transition-state theory on HSE06-D3(BJ)//r2SCAN+rVV10 (no better than guessing on published processes) run on amorphous MoO3 with 4.1 OH per nm² (a model of molybdenum's native oxide) versus amorphous Si3N4 with 4.3 NH2 and 4.3 NH per nm², initial uptake of tris(acetylacetonato)ruthenium with no inhibitor, p_precursor = 10 Pa (remark: r2SCAN+rVV10 missed its lab check on sticking probabilities; first steps on ideal surfaces, not a film's selectivity; one patch of a glass that a learned potential made; the limits are for a further step that takes 1 s or no time; the slab has a lower form; this approach missed its lab check on selectivity; uptake on oxidised Mo is rough) finished: lower limit of the base-10 logarithm of the rate of uptake on oxidised Mo relative to that on Si3N4 at 250 °C = 6.7, upper limit of log10 of the uptake rate on oxidised Mo over that on Si3N4 at 250 °C = 11.9
rev-vdW-DF2 run on CCHCHC(CH)CHC adsorbed on Rh(111) finished: nearest surface Rh distance from adsorbate C = 1.98 Å, longest C-C bond length in the adsorbate = 1.50 Å
PBE0-D3(BJ)/SMD//B3LYP-D4 run on the aqueous cleavage of the Si-C bond of Si(CH2SiH3)(OH)2-CH2SiH3 (a cluster model of SiC or SiCO) by water (helped by H2PO4⁻), 3 further explicit waters, etchant at 1 mol/L, dissociative path (remark: this method missed its lab check; no saddle was found, so a constrained structure stands in for it) finished: Gibbs free energy change from the free reactants to the second transition state (formation of the Si–O bond and 3 hydrogen transfers) at 25 °C = 111.0 kJ/mol
HSE06 run on near-interfacial V_O defect with one N atom added, a-HfO2 on a-InGaZn4O7, 6.7 angstroms inside the InGaZn4O7 (amorphous) from interface 1 (remark: one site in one model; a metastable level; the glass itself may hold the carrier; this method missed its lab check) finished: trap energy E_T − E_V for the 0/-1 transition, with respect to the a-InGaZn4O7 valence band = 1.55 eV
transition-state theory on r2SCAN+rVV10 run on clean molybdenum (110) surface, tetrakis(dimethylamido)hafnium adsorbed on a full inhibitor layer of acetic acid (bound by AcOH → C2H3O* + O* + ½ H2; 3.9 per nm²), 1.54 nm² surface unit cell, gas-phase pressure of 10 Pa (remark: not checked against measurements; with estimated vibrations) finished: log10 θ_mol,eq (fractional, non-reactive) at 250 °C = -7.0
r2SCAN molecular dynamics run on bare (100) face of Si with tilted dimers in p(2×2) periodicity, one impact of a neutral 25 eV Ar atom, 0° off-normal, 0 K slab, initial line of flight 1.79 Å from Si in the top layer and 0.84 Å from Si at z = 1.4 Å, depth z positive into the slab from the outermost host atom (remark: one trajectory, not a mean) finished: kinetic energy of the target slab 420.7 fs into the simulation = 8.85 eV, kinetic energy of the target slab 462.7 fs into the simulation = 6.96 eV
HSE06 + Boltzmann transport with a constant mean free path run on Li2Pd3B in P4332, DFT-r2SCAN optimised crystal structure (remark: the same calculation in r2SCAN missed its lab check) finished: normal Hall coefficient at 295 K (low field, negative for n-type conduction) = -7.08 ×10⁻¹⁰ m³/C
ωB97M-V//ωB97X-D3(BJ) run on CH3CH⁻ + F dissociation channel of electron attachment to an isolated CH3CHF molecule, parent molecule: 1-fluoroethyl radical (remark: not checked against measurements) finished: 0 K thermochemical limit for the reaction = 4.88 eV